Calculated properties

1. monoclinic ZrO₂(110) surface (P2₁/c), 10.9 Å film: hybrid DFT (HSE06) average nearest-neighbor distance ⟨dNN⟩ 2.036 Å, slab thickness between the outermost nuclei 9.312 Å, min. internuclear distance 1.930 Å
2. Nb3SBr7 (P3m1), sheet, 1 layer: r2SCAN+D3(BJ) average nearest-neighbor distance ⟨dNN⟩ 2.562 Å, thickness between the outermost atoms 3.439 Å, cell length a 7.117 Å
3. RuLa₃Te(010) surface (C2/m), 8.6 Å film: DFT (r2SCAN) average nearest-neighbor distance ⟨dNN⟩ 2.764 Å, slab thickness between the outermost nuclei 6.945 Å, min. internuclear distance 2.373 Å
4. WCrB2 (I41md), (110) surface, 6.4 Å film: DFT (r2SCAN) average nearest-neighbor distance ⟨dNN⟩ 1.958 Å, slab thickness between the outermost nuclei 5.364 Å, min. internuclear distance 1.730 Å